Calculations on PdAu2Sn4 (R-3m) (in the PdAu2In4 lattice) with vdW-DF-C09 yield a calculated bandgap energy of 0.00 eV.
Calculations on Mn3Fe3Pt2Ni2 (P4mm) (P = 1.5 GPa) with DFT-HSE06 yield a calculated bandgap energy of 0.00 eV.